Simulation summary

Lu1 Pt1 Si1 (space group No. 43) by vdW-DF-cx → density of states within about 0.4 eV of the Fermi level 0.568 states/eV per atom
LaTlSeTe (space group R3m), (11-20) surface, 8.9 Å film by GW (G₀W₀@r²SCAN) → calculated band gap 3.15 eV
C4 Hf5 N1 (space group No. 87), (0 0 1) slab, 9.2 Å slab by optB88-vdW → calculated band gap 0.00 eV
Co4 Pt3 Rh1 (space group No. 12), (0 1 0) slab, 6.6 Å slab by DFT-PBEsol → density of states within about 0.2 eV of the Fermi level 1.319 states/eV per atom, spin polarisation near the Fermi level -44.55 %, largest spin moment on one atom 2.046 μB
Sb2Se3 (antimony selenide) (space group No. 11), P-for-Se substitution (P_Se) (site 3 of 3), 1 of 24 replaced by DFT-PBEsol (remark: doubtful: it relaxed to a cell whose proportions differ from the given one's by over 8%) → substitution energy 1.10 eV
B3 magnesium selenide by DD-r²SCANH → calculated band gap 4.56 eV; vs experiment: band gap = 4.05 eV (zinc blende, 300 K)
I4 Li1 Y1 (space group No. 10), two-dimensional crystal, N = 2 layers by HSE06+D3 → calculated band gap 3.25 eV
In2 La1 Rh1 (space group No. 63), (0 0 1) slab, 4.0 Å slab by DFT-PBEsol → surface energy 1.30 J/m2
SnInSbTe4 (space group R3m), sheet, 1 layer by rev-vdW-DF2 → energy of formation -0.17 eV/atom
β1-potassium hexafluorouranate(IV), (10-10) slab, 11.3 Å slab by PBEsol+U → largest spin moment on one atom 1.664 μB
Co3 In1 O8 Tl1 (space group No. 8) by DFT-r2SCAN → energy of formation -1.28 eV/atom
Rb1 Sb1 Te2 (space group No. 160), neutral Sb interstitial (Sb_i), 28-atom cell, chemical potentials of the pure elements by DFT-HSE06 (remark: doubtful: it includes the strain energy of another functional's geometry) → defect formation energy 2.41 eV
Co13 Ni3 (space group No. 38), neutral antisite Co on the Ni sublattice (Co_Ni) (next to 9 Co and 3 Ni), 32-site supercell by EV93 → density of states within about 0.4 eV of the Fermi level 0.900 states/eV per atom, spin polarisation near the Fermi level -68.21 %, net spin moment of the cell 47.84 μB, largest spin moment on one atom 1.701 μB
Br1 F2 K3 (space group No. 71), Se-for-Br substitution (Se_Br), 1 of 5 replaced by DFT-PBEsol → net spin moment of the cell 1 μB, largest spin moment on one atom 0.818 μB
C2 Mo1 V1, (10-10)-oriented film, about 10 Å thick, with germanium in place of the outermost carbon by OFR2 → work function 5.03 eV
Ir1 Y3 (space group No. 62), (1 0 0) slab, 7.2 Å slab by DFT-PBEsol → work function 3.12 eV